DFT results

1. Ca3SbAs [Cmce]: r2SCAN+rVV10 formation energy per atom -1.2 eV/atom
2. Ba2Ag3US6 [C2/m]: r2SCAN+rVV10 formation energy per atom -1.3 eV/atom
3. Zr2TiNiPd3As4 [Pm]: r²SCAN partial DOS of Zr 4d states at EF per eV and Zr atom 0.24, partial DOS of Ti 3d states at EF per eV and Ti atom 0.45, partial DOS of Ni 3d states at EF per eV and Ni atom 0.21, partial DOS of Pd 4d states at EF per eV and Pd atom 0.082, partial DOS of As 4s states at EF per eV and As atom 0.005, partial DOS of As 4p states at EF per eV and As atom 0.077
4. SrSO₃ (strontium sulphite) [#11]: r²SCAN m*_DOS (electrons) 1.8 m_0, 300 K effective density of conduction-band states NC 5.8e+19 per cm³, ΔE to next CB 0.05 eV, mh 2.8 m_0, hole DOS effective mass 4.5 m_0, Nv at 300 K 2.4e+20 per cm³
5. CaMg13 [Fm-3c]: r²SCAN interband part of Im ε(ω) at a photon energy of 3 eV 3.6, interband part of Im ε(ω) at a photon energy of 5 eV 0.63
6. TlInNpBr₆ [#102]: r2SCAN+U average Bader charge of Tl 0.73 e, average Bader charge of In 0.80 e, average Bader charge of Np 2.17 e, average Bader charge of Br -0.62 e
7. MgPt₅Ge [#123]: r²SCAN C11 286 GPa, C12 178 GPa, C13 154 GPa, C33 269 GPa, C44 85.3 GPa, C66 118 GPa
8. Mg₅TiRh₆ [#65]: r²SCAN interband part of Im ε(ω) at a photon energy of 3 eV 13, interband part of Im ε(ω) at a photon energy of 5 eV 6.9
9. La2CuAu3Ga4 [P-4m2]: r²SCAN unscreened plasma frequency 4.82 eV, √⟨v_F²⟩ 5.80 ×10⁵ m/s, resistivity–mean free path product (ρλ) 13.2 ×10⁻¹⁶ Ω m², smallest principal plasma frequency 3.77 eV, maximum plasma frequency 5.26 eV, product of resistivity and electron mean free path along the most favourable axis 11.2 ×10⁻¹⁶ Ω m²
10. Pb2SiSe4 [P21/c]: r2SCAN+rVV10 mean Pb Bader volume 26.6 Å³, mean Si Bader volume 8.0 Å³, mean Se Bader volume 34.4 Å³
11. NaMnO₄ (sodium manganate(VII)) [#14]: r²SCAN hole effective mass at 11 degrees from the direction perpendicular to the ab plane 6.8 m_0, hole effective mass at 11° from the a axis 25 m_0, hole effective mass along b 34 m_0
12. KNa₂VF₆ [#14]: r2SCAN+U electron effective mass at 3° from the a axis 29 m_0
13. LaEuH₅ [#109], Eu-151 Mossbauer data: r²SCAN Eu IS vs. EuF₃ -9.2 mm/s, nuclear quadrupole coupling constant of europium 1.10 mm/s, EFG Vzz (Eu) 0.88 ×10²¹ V/m², asymmetry parameter of the electric field gradient at Eu 0.82
14. La₄YAg₅ [#123]: r²SCAN rigidity modulus 19.4 GPa, elastic modulus (E) 52.2 GPa, transverse contraction ratio 0.35, density ρ 7.29 g cm⁻³, hydrostatic bulk modulus 57.4 GPa, universal anisotropy 0.35
15. Cs3Rb2BaBr6 [C2/m]: r2SCAN+rVV10 average Bader charge of Cs 0.77 e, average Bader charge of Rb 0.82 e, average Bader charge of Ba 1.38 e, average Bader charge of Br -0.89 e
16. MoNi₂Si₃ [#26]: r²SCAN bare Drude plasma energy 3.47 eV, unscreened plasma energy (minimum over polarisation directions) 1.65 eV, lowest plasmon energy 20.91 eV, opaque-surface solar absorptance α_sol 52 %, luminous transmittance of a 10 nm thick film 26 %, spectral width of the hyperbolic regime 0.33 eV
17. K₂VI₄Br₂ [#12]: HSE06 largest magnitude of the magnetisation integrated over one V-centred atomic sphere 1.09 Bohr magnetons
18. Ba₂Zn₆In [#164]: r²SCAN ε1 at 633 nm -13, imaginary part of the dielectric function at 633 nm 19
19. C₁₀H₂₀N₄O₄S [#2]: r2SCAN+rVV10 per-atom electron population of the occupied N(2p) states 3.8, N 2p-band center vs. VBM (occupied states) -5.61 eV, per-atom electron population of the occupied S(3p) states 4.4, S 3p-band center vs. VBM (occupied states) -1.16 eV
20. MoFeB₂ [#38]: r²SCAN rigidity modulus 173 GPa, elastic modulus (E) 427 GPa, transverse contraction ratio 0.24, density ρ 7.68 g cm⁻³, hydrostatic bulk modulus 268 GPa, universal anisotropy 0.23
21. In₂SnGeP₄ [#42]: r²SCAN C44 44.4 GPa, C55 31.2 GPa, C66 29.9 GPa
22. RbAgHfTeSeS [#11]: r2SCAN+rVV10 mean Rb Bader volume 26.8 Å³, mean Ag Bader volume 20.1 Å³, mean Hf Bader volume 13.3 Å³, mean Te Bader volume 39.2 Å³, mean Se Bader volume 33.8 Å³, mean S Bader volume 27.3 Å³
23. Zr5CoSn3 [P63/mcm]: r²SCAN nearest-neighbour Zr–Co distance 2.63 Å, shortest Zr–Zr bond length 2.92 Å, nearest-neighbour Zr–Sn distance 2.98 Å
24. YAgOSe [#129]: HSE06 theoretical bandgap energy 2.0 eV
25. Rb3LaU2Te6 [C2/m]: r2SCAN+rVV10 maximum spin moment within an atomic sphere 2.80 Bohr magnetons
26. BaCa₂(CO₃)₂F₂ [#63]: r²SCAN electron mass parallel to the b-axis 1.1 m_0, me* along c 1.3 m_0, electron mass parallel to the a-axis 12 m_0
27. BaInSn₄ [#71]: r²SCAN average volume per atom 31 Å3/atom
28. C₉H₄CoN₂O₄ [#14]: r2SCAN+rVV10 conduction-band effective mass 13° off the bc-plane normal 16 m_0, electron mass parallel to the b-axis 18 m_0
29. Sc2CuGa [P4/mmm]: r²SCAN average volume per atom 18 Å3/atom
30. OsOF₄ (osmium oxytetrafluoride) [#19]: r2SCAN+rVV10 average volume per atom 13 Å3/atom
31. CuAg₄S₂ [#166]: r²SCAN per-atom electron population of the occupied Cu(3d) states 9.7, band center ε_3d − EF of occupied Cu states -3.49 eV, per-atom electron population of the occupied Ag(4d) states 9.8, band center ε_4d − EF of occupied Ag states -4.80 eV, per-atom electron population of the occupied S(3p) states 4.9, band center ε_3p − EF of occupied S states -4.07 eV
32. Mg₃(TeO₃)₂Cl₂ [#12]: r2SCAN+rVV10 shifted to the HSE06 gap n∞ 1.81, ion-clamped dielectric constant 3.26, n(589 nm) 1.84, optical birefringence (λ → ∞) 0.083, birefringence Δn at 589 nm 0.091, Abbe no. 31